Simulation summary

formula; symmetry; functional; volume [Å³/atom]
GeAsTe2I; #156; r²SCAN+rVV10; 30.0